Calculated properties

α-Cs3Sb2Cl9 [#164]
functional: r²SCAN + SOC
valence spin splitting: 0.00 meV
valence spin splitting coefficient α: 0.00 eV Å
conduction spin splitting: 0.00 meV
conduction spin splitting coefficient α: 0.00 eV Å

tetragonal K2AlH4F [#123]
functional: DFT (r2SCAN)
theoretical band gap: 2.51 eV

monoclinic CsHgBe2F8 [#12]
functional: DFT (r2SCAN)
net magnetic moment: 0.00 μB per atom

FrTiSe2 [C2/c]
functional: r²SCAN+rVV10
mean electron effective mass: 1.90 electron masses

orthorhombic Y3PtZn3 [#44]
functional: DFT (r2SCAN)
states at Fermi level with spin-orbit coupling: 0.74 per eV per atom
cohesive energy with spin-orbit coupling: 3.75 eV/atom

monoclinic CdSb2S4 [#12]
functional: r²SCAN+rVV10
field gradient Vzz (Cd): -2.38 ×10²¹ V/m²
field gradient's asymmetry (Cd): 0.76
field gradient Vzz (Sb): -21.5 ×10²¹ V/m²
field gradient's asymmetry (Sb): 0.16
quadrupole coupling size (Sb): 283 MHz
highest NQR line (Sb): 84.3 MHz

tetragonal Co2PdPt4Cu [#99]
functional: DFT (r2SCAN)
electrons per atom (filled shells, Cu 3d): 9.7
band centre from the Fermi level (filled shells, Cu 3d): -2.44 eV

hexagonal Zr2PdPtAl2 [#187]
functional: DFT (r2SCAN)
interband ε2 (0.5 eV): 63
interband ε2 (0.75 eV): 35
interband ε2 (1 eV): 28
interband ε2 (1.25 eV): 30
interband ε2 (1.5 eV): 24
interband ε2 (2 eV): 15

Cs3Cu2F7 [I4/mmm]
functional: DFT (r2SCAN)
nearest neighbours (Cu–F): 1.89 Å
nearest neighbours (Cs–F): 2.96 Å

monoclinic Co(NO3)2·2H2O [#14]
functional: r²SCAN+U+rVV10
electrons per atom (filled shells, O 2p): 4.6
band centre from the valence band top (filled shells, O 2p): -3.85 eV

monoclinic Cs3Nb2Se11 [#14]
functional: r²SCAN+rVV10
nearest neighbours (Nb–Se): 2.35 Å
nearest neighbours (Se–Se): 2.36 Å
nearest neighbours (Cs–Se): 3.50 Å

K3GdAs2S8 [C2/c]
functional: r²SCAN + SOC
spin magnetisation: 0.22 T